Calculated properties

At the r2SCAN level, monoclinic Cu<sub>2</sub>NpSb<sub>2</sub>O<sub>4</sub>Se<sub>2</sub> (space group C2/m) shows a hole effective mass along [010] of 0.69 m0, a hole effective mass at 6 degrees from the crystallographic a direction of 2.6 m0 and a hole effective mass at 6° from the normal to the ab plane of 12 m0.

According to r2SCAN, tetragonal NiPdZn<sub>6</sub> (space group P4/mmm) has an interband ε<sub>2</sub> at 3 eV of 12 and an interband ε<sub>2</sub> at 5 eV of 7.4.

According to r2SCAN, rhombohedral Ca<sub>2</sub>BiSbO<sub>6</sub> (space group R3) has an elastic constant C<sub>15</sub> of -12.1 GPa.

At the r2SCAN level, the 121Sb Mössbauer spectrum of CoNiSb4 (space group P2/m) shows an average isomer shift relative to InSb of -0.53 mm/s.

According to r2SCAN, orthorhombic AuZn<sub>2</sub> (space group Cmcm) has a ⟨q<sub>Bader</sub>⟩(Au) of -0.79 e and a ⟨q<sub>Bader</sub>⟩(Zn) of 0.39 e.

At the r2SCAN level, orthorhombic NbMn<sub>2</sub>B<sub>4</sub> (space group Immm) shows an interband ε<sub>2</sub> at 3 eV of 14 and an interband ε<sub>2</sub> at 5 eV of 10.

At the r2SCAN level, Rb(HF)(H2PO4) (space group Pna21) shows an O 2p PDOS per atom integrated over occupied states of 5.0, a centre of gravity of the occupied O 2p states with respect to the top of the valence band of -2.52 eV, a F 2p PDOS per atom integrated over occupied states of 5.7 and a centre of gravity of the occupied F 2p states with respect to the top of the valence band of -2.57 eV.

At the r2SCAN level, tetragonal Ca<sub>2</sub>NiCoN<sub>2</sub> (space group P4<sub>2</sub>/mnm) shows an interband ε<sub>2</sub> at 0.5 eV of 24, an interband ε<sub>2</sub> at 0.75 eV of 14, an interband ε<sub>2</sub> at 1 eV of 9.1, an interband ε<sub>2</sub> at 1.25 eV of 7.1, an interband ε<sub>2</sub> at 1.5 eV of 8.3 and an interband ε<sub>2</sub> at 2 eV of 11.

At the r²SCAN shifted to the HSE06 gap level, tetragonal Ba<sub>2</sub>YCu<sub>2</sub>InO<sub>7</sub> (space group P4/mmm) shows a static refractive index n(0) of 2.24, an electronic contribution to the dielectric constant of 5.01, a refractive index at 589 nm of 2.41, a Δn (long-wavelength limit) of 0.316, a birefringence at a wavelength of 589 nm of 0.491 and an Abbe number V<sub>d</sub> of 7.1.

At the r2SCAN level, tetragonal La<sub>2</sub>Au<sub>4</sub>InGe<sub>3</sub> (space group P-4m2) shows a DOS at the Fermi level of 0.37 per eV per atom.

At the r2SCAN level, tetragonal EuIr<sub>2</sub>Si<sub>2</sub> (space group I4/mmm) shows a DOS at the Fermi level of 0.51 per eV per atom.

According to r2SCAN, Pd14GaTe (space group Amm2) has a ρ × λ (worst axis) of 15.7 ×10⁻¹⁶ Ω m².

At the r²SCAN+rVV10 level, rhombohedral K<sub>2</sub>SnGeCl<sub>6</sub> (space group R3) shows a K 3p PDOS per atom integrated over occupied states of 6.0, a centre of gravity of the occupied K 3p states with respect to the top of the valence band of -13.41 eV, a Sn 5s PDOS per atom integrated over occupied states of 1.9, a centre of gravity of the occupied Sn 5s states with respect to the top of the valence band of -5.17 eV, a Sn 5p PDOS per atom integrated over occupied states of 1.5 and a Ge 4s PDOS per atom integrated over occupied states of 1.9.

At the r2SCAN level, hexagonal Y<sub>3</sub>RhPt<sub>2</sub>Sn<sub>3</sub> (space group P-62m) shows a colour parameter L* of 74, an a* value of 1, a CIE b* of 2 and a chroma (C*<sub>ab</sub>) of 2.

At the r2SCAN level, hexagonal Ag<sub>3</sub>Bi (space group P6<sub>3</sub>/mmc) shows a NN Ag–Ag separation of 2.92 Å and a distance between the nearest silver and bismuth atoms of 3.09 Å.

At the r²SCAN+rVV10 level, La2YScSe6 (space group P21/c) shows a VB1–VB2 splitting of 0.10 eV.

According to r2SCAN, EuEr2S4 (space group Pnma) has a distance between the nearest erbium and sulfur atoms of 2.65 Å and a distance between the nearest europium and sulfur atoms of 3.03 Å.

At the r²SCAN+rVV10 shifted to the HSE06 gap level, Ag4PbCl6 (space group Cm) shows a static refractive index n(0) of 2.09, an electronic contribution to the dielectric constant of 4.39, a refractive index at 589 nm of 2.17, a Δn (long-wavelength limit) of 0.071, a birefringence at a wavelength of 589 nm of 0.080 and an Abbe number V<sub>d</sub> of 20.

According to r2SCAN, Na4Sn3S8 (space group C2/c) has a Sn 5s PDOS per atom integrated over occupied states of 1.2, a centre of gravity of the occupied Sn 5s states with respect to the top of the valence band of -7.70 eV, a Sn 5p PDOS per atom integrated over occupied states of 2.0, a S 3p PDOS per atom integrated over occupied states of 4.8 and a centre of gravity of the occupied S 3p states with respect to the top of the valence band of -1.59 eV.

At the r²SCAN+U shifted to the HSE06 gap level, cubic Mn<sub>7</sub>FeO<sub>10</sub>Cl<sub>3</sub> (space group Fm-3m) shows a photon energy at which the direct absorption coefficient reaches 10 μm⁻¹ of 3.67 eV, a direct absorption coefficient at 589 nm of 0.00 per μm and an ideal PCE at 0.5 μm absorber thickness (direct transitions only) of 4.5 %.

At the r2SCAN level, hexagonal ScCo<sub>2</sub>Sn (space group P6<sub>3</sub>/mmc) shows a density of states at the Fermi level with spin-orbit coupling of 0.48 per eV per atom.

At the r²SCAN+U level, triclinic CrVO<sub>3</sub> (space group P-1) shows a cell volume per atom of 9.9 Å³/atom.

According to r2SCAN, tetragonal Ca<sub>2</sub>RhPd<sub>3</sub>Ge<sub>4</sub> (space group P-4m2) has a reflectivity for light of wavelength 450 nm of 50 %, a reflectivity for light of wavelength 550 nm of 64 %, a reflectivity for light of wavelength 633 nm of 65 % and a reflectivity for light of wavelength 650 nm of 64 %.

According to HSE06, triclinic C<sub>24</sub>H<sub>16</sub>Cl<sub>4</sub>Cu<sub>2</sub>FeN<sub>8</sub> (space group P-1) has a calculated min. direct gap of 3.08 eV and a calculated band gap including spin-orbit coupling of 3.05 eV.